ScNbC2 (No. 166), neutral C vacancy, -0.5% biaxial strain in the (0001) plane (cubic {111}), 28-atom supercell by DFT-PBE => mean radial displacement of the defect's first coordination shell (positive outward) 0.095 Å, maximum change in position of a host atom 0.139 Å
WSeTe (No. 160), free-standing 2D crystal, thickness of 2 layers by B3LYP => theoretical lowest direct bandgap 1.786 eV
Zn3S2Se (Imm2), (100) surface, 5.8 Å film by DFT-PBEsol => theoretical VBM–CBM gap 2.16 eV
(11-20)-oriented CdZnTe2 surface (No. 160), 9.0 Å slab by PBE0@PBE => electron affinity χ 3.20 eV
Pb6SeTe5 (No. 2), substitutional P on the Te site (site 2 of 3), on 1 of 10 sublattice sites by PET-OMat-S (machine-learned potential) => ΔE_sub 1.32 eV
(100)-oriented MnP-type PdSi surface (No. 62), 11.1 Å slab by DFT-PBEsol => electron work function 4.88 eV
(010)-oriented ZrTiO4 surface (No. 11), 3.6 Å slab by WC => IP 7.59 eV
ScInO3 (R3c) by MACE-MPA-0 (machine-learned potential) => ΔEf -2.68 eV per atom